HZO in P-4m2, no. 115, biaxially strained by -0.8% in the (110) plane by DFT-PBEsol (remark: without LO-TO splitting) => highest Γ-point phonon frequency 666 1/cm